formula; system; theory; remark; result
amorphous InGaZnO_x (In/Ga/Zn molar ratio 2/1/1); "O atom (bonded to 2 In and 2 Zn; 3.24 Å from the defect) at interstitial H (charge -1; as H on metal; nearest metals Ga at 1.8 Å, In at 2.0 Å, Zn at 2.5 Å, In at 3.1 Å and Ga at 3.2 Å)"; HSE06 on r²SCAN geometries; "such values missed their lab check; a learned potential made the glass; usually not the lowest form at this charge; the sign means little, as η is near 1"; C_Q(¹⁷O) -1.90 MHz
amorphous InGaZnO_x (In/Ga/Zn molar ratio 1/3/6); "Zn atom (neighbours O at 1.97, 2.00, 2.05, 2.08 and 2.15 Å; nearest metal Zn at 2.78 Å; 4.03 Å from the defect) at interstitial H (charge 0; as H on metal; nearest metals Zn at 1.7 Å, Zn at 1.7 Å, Zn at 2.6 Å, Zn at 3.3 Å and Ga at 3.4 Å)"; HSE06 on r²SCAN geometries; "a learned potential made the glass; the structure isn't a minimum in HSE06; this form is never the stable one in HSE06"; "local s spin magnetization inside the PAW sphere -0.005 electrons; p-electron spin moment of the atom within its PAW sphere -0.003 electrons; n_d↑ − n_d↓ in the atom's PAW sphere 0.012 electrons"